1. YScGaN3 in P3m1, #156, neutral missing N atom (VN) (next to 3 Sc and 3 Y), 24-atom cell, from the pure elements: WC (remark: doubtful: it includes the strain energy of another functional's geometry) ΔEf 4.71 eV
2. Hf2Ti2CN3 in R3m, neutral Hf vacancy (next to 6 N), 32-atom cell, from the pure elements: DFT-PBEsol ΔEf 3.60 eV
3. dwornikite (H2NiSO5), neutral missing H atom (VH), 36-atom cell, from the pure elements: DFT-PBE ΔEf 2.11 eV
4. altaite (PbTe), neutral interstitial Li (Li_i), 32-atom cell, Te-rich: DFT-PBE (remark: doubtful: it includes the strain energy of another functional's geometry) ΔEf -0.33 eV
5. In4SbP3 in P-43m, #215, neutral missing Sb atom (VSb), 32-atom cell, from the pure elements: DFT-PBE (remark: doubtful: it includes the strain energy of another functional's geometry) ΔEf 1.47 eV
6. Pd5Al3 in Pbam, neutral Pd vacancy (next to 5 Al and 7 Pd), 32-atom cell, Al-rich: LAK (remark: doubtful: it includes the strain energy of another functional's geometry) ΔEf -0.06 eV
7. La2Si3O9 in P63/m, #176, neutral interstitial O (O_i), 28-atom cell, from the pure elements: SevenNet-0+D3(BJ) (machine-learned potential) ΔEf 1.42 eV
8. Li4Cl3Br in Cmmm, #65, neutral missing Li atom (VLi) (next to 1 Br and 5 Cl), 32-atom cell, from the pure elements: PET-OMat-S (machine-learned potential) ΔEf 3.44 eV
9. In2AlN3 in Cm, #8, neutral missing N atom (VN) (site 4 of 6), 24-atom cell, from the pure elements: DFT-PBEsol ΔEf 1.33 eV
10. AlAs in Pa-3, #205, neutral missing Al atom (VAl), 32-atom cell, Al-rich: PET-OMAD-S+D3(BJ) (machine-learned potential) ΔEf 2.62 eV
11. CaFCl in P63/mmc, #194, neutral interstitial H (H_i), 24-atom cell, from the pure elements: PBE+D3 ΔEf 2.41 eV
12. MgZn2S2Se in P3m1, neutral Se interstitial, 24-atom cell, from the pure elements: SevenNet-0 (machine-learned potential) ΔEf 2.09 eV
13. SnCdSeTe in R3m, neutral Sn vacancy, 28-atom cell, from the pure elements: SCAN (remark: doubtful: it includes the strain energy of another functional's geometry) ΔEf 0.44 eV
14. BaTiO3 in Cmm2, #35, neutral interstitial Ti (Ti_i), under +2.4% of biaxial strain in the (110) plane, 30-atom cell, from the pure elements: PET-OMat-S (machine-learned potential) ΔEf 3.47 eV
15. RbCu4S3 in P4/mmm, #123, neutral missing Cu atom (VCu), 32-atom cell, from the pure elements: DFT-PBE ΔEf 0.26 eV
16. Mo3CrN4 in P-6m2, neutral Mo vacancy (site 1 of 2), 32-atom cell, from the pure elements: DFT-PBEsol ΔEf 1.61 eV
17. orthorhombic RuB2, neutral missing Ru atom (VRu), 24-atom cell, Ru-rich: DFT-r2SCAN ΔEf 4.29 eV
18. Ga3AlO6 in Cm, #8, neutral missing O atom (VO) (site 4 of 6), 30-atom cell, from the pure elements: WC (remark: doubtful: it includes the strain energy of another functional's geometry) ΔEf 4.70 eV
19. HfZrS4 in P-3m1, #164, neutral missing S atom (VS) (next to 3 Hf), under +1.5% of biaxial strain in the (0001) plane, 24-atom cell, from the pure elements: vdW-DF-cx ΔEf 4.62 eV
20. GaInN2 in P3m1, #156, neutral interstitial In (In_i), 36-atom cell, from the pure elements: DFT-r2SCAN ΔEf 7.53 eV
21. ZnSnN2 in R3m, neutral H interstitial, 28-atom cell, from the pure elements: LAK (remark: doubtful: it includes the strain energy of another functional's geometry) ΔEf 0.12 eV
22. BaO2 in Pnma, neutral O vacancy (site 2 of 2), 24-atom cell, O-rich: r²SCAN+rVV10 ΔEf 0.79 eV
23. Ge3Si in R-3m, neutral Si-on-Ge antisite (site 1 of 3), 72-atom cell, Si-rich: DFT-PBE ΔEf 0.05 eV
24. GaAl5Sb6 in Pm, neutral Al vacancy (site 4 of 5), 24-atom cell, from the pure elements: SevenNet-l3i5 (machine-learned potential) ΔEf 1.24 eV